HSE06 ΔSCF on r²SCAN+rVV10 geometries run on am-SiO₂ with a surface OH concentration of 4.1 per nm², C atom (in a molecule with no bond to the surface; bonded to 3 H and N; one of 6 alike) of intact adsorbed SiH(NMe2)3, surface coverage 0.69 nm⁻² (remark: not checked against measurements; one small patch, and a learned potential made the glass; the surface is metastable, as it has a lower form) finished: C 1s XPS chemical shift vs. gas-phase SiH[N(CH3)2]3 (C bonded to 3 H and N) = -0.05 eV
RPBE ΔSCF on r²SCAN+rVV10 geometries run on (111)-oriented CoSi₂ with a bare surface ending in the atomic planes Si, Co, Si, C atom (in CHO; bonded to H and O, and to Co of the surface) of reacted HCOOH (split into OH (on Si) and CHO (on Co and Si)), surface coverage 0.91 nm⁻² (remark: not checked against measurements; other products may be lower) finished: C 1s core-electron binding energy shift (ΔCEBE) relative to C attached to H and 2 O in an isolated HCOOH molecule, after adding the adsorbate-free slab's work function = -5.56 eV
RPBE ΔSCF on r²SCAN+rVV10 geometries run on Ru(0001), with a quarter layer of O in hcp hollows (2×2), C atom (bonded to 3 H and Al; one of 2 alike) of intact adsorbed AlMe2Cl, coverage 0.99 per nm² (remark: not checked against measurements) finished: vacuum-referenced C 1s BE shift (adsorbate-free substrate's work function added) from the vapor-phase Me2AlCl value for C with bonds to 3 H and Al = -1.94 eV
PBEsol ΔSCF on r²SCAN+rVV10 geometries run on dimerized Si(100) (2×1) with a monolayer of H, one on each dimer atom, C atom (in C9H17HfN2; bonded to H, 2 C and Hf; one of 5 alike) of the adsorbed product of the step Si-H* + HfCp(NMe2)3 → Si-Hf(C5H5)(NMe2)2* + HNMe2, surface coverage 0.85 nm⁻² (remark: not checked against measurements; the product may have lower forms) finished: C 1s ΔBE relative to C bound to H, 2 C and Hf in gaseous CpHf[N(CH3)2]3 = -0.33 eV
HSE06 ΔSCF on r²SCAN+rVV10 geometries run on am-Al₂O₃ with a surface OH concentration of 7.2 per nm², C atom (bonded to 2 O and C) of intact adsorbed tBuCOOH, surface coverage 0.90 nm⁻² (remark: not checked against measurements; one small patch, and a learned potential made the glass; the surface is metastable, as it has a lower form; less sure, as electrons probably drifted into a level that the hole pulls down) finished: core-level C 1s binding-energy shift (relative to C bonded to 2 O and C in gaseous tBuCOOH) = 0.23 eV
r²SCAN ΔSCF on r²SCAN+rVV10 geometries run on bare Mo(110), C atom (in C6H16NSi; bonded to 3 H and C; one of 4 alike) of reacted SiH3(NiPr2) (split into C6H16NSi (on Mo) and H (on Mo)), coverage 0.89 per nm² (remark: not checked against measurements; other products may be lower; a charge-transfer final state, so the main line may lie higher) finished: vacuum-referenced C 1s binding-energy shift (work function of the adsorbate-free surface added) vs. gas-phase SiH₃(NiPr₂) (C bonded to 3 H and C) = -1.07 eV, C 1s final-state shift vs. C bonded to 3 H and one C in gas-phase SiH₃(NiPr₂) after addition of the adsorbate-free substrate's work function = -1.69 eV
r²SCAN ΔSCF on r²SCAN+rVV10 geometries run on hydroxylated monoclinic HfO2(-111), with 2.3 terminal OH and 2.3 bridging OH per nm², C atom (bonded to 3 F and C) of intact adsorbed CF3COOH, coverage 0.76 per nm² (remark: not checked against measurements; at best metastable, as a reacted form is lower; a bond of the surface opens) finished: chemical shift ΔEb of the carbon 1s binding energy relative to carbon bonded to 3 fluorine atoms and to carbon in CF₃COOH vapour = -2.29 eV, C 1s BE shift due to initial-state effects (ref. C bound to 3 F and C in CF₃COOH vapour) = -0.93 eV, C 1s final-state shift vs. C with 3 F and one C as nearest neighbors in CF₃COOH vapor = -1.36 eV